DFT results

Within HISS, a copper substitutional on silicon in α-quartz SiO₂ (space group P3₂21) (total magnetic moment 4 μB for q = +1 and 3 μB for q = 0) (remark: the same atoms are lower as another defect) is found to have a mass-weighted displacement ΔQ between the charge states (+1/0) of 4.23 amu^½ Å and a largest displacement of an atom between the charge states (+1/0) of 0.31 Å.